Simulation summary

compound  symmetry  case  functional  remark  result
iron trigallide (FeGa₃)  #136  magnesium dopant on a gallium site (Mg(Ga)) (3-fold site), 1 in 24  vdW-DF-cx  -  calculated gap between filled and empty levels 0.058 eV
Pd-Sn compound Pd₂Sn  #189  neutral tin vacancy (V(Sn)) (9-fold site), 27-atom cell  r²SCAN  -  density of states within about 0.4 eV of the Fermi level 0.382 states/eV per atom
FeNiB (iron nickel boride)  #46  -  PET-OMat-S (machine-learned potential)  -  formation energy -0.24 eV/atom
W-Mo-Ni compound W₃Mo₃Ni₂  #99  -  r2SCAN+rVV10  -  density of states within about 0.4 eV of the Fermi level 0.817 states/eV per atom
V-Cr-Ga compound V₆CrGa  #200  -  r²SCAN  -  density of states within about 0.4 eV of the Fermi level 1.023 states/eV per atom
Mn₃Co₂Te₆ (manganese cobalt telluride)  #148  -  HSE06  doubtful  volume 23.5 Å³/atom
Au-Cu compound Au₃Cu₂  #139  iron dopant on a copper site (Fe(Cu)), 1 in 10  PBEsol  -  density of states within about 0.4 eV of the Fermi level 0.399 states/eV per atom; spin polarisation near the Fermi level -31.67 %; net spin moment of the cell 3.052 μB; largest spin moment on one atom 3.010 μB
scandium(III) telluride (Sc₂Te₃)  #12  neutral scandium self-interstitial (Scᵢ), 30-atom cell, Te-rich  PBEsol  -  formation energy 1.31 eV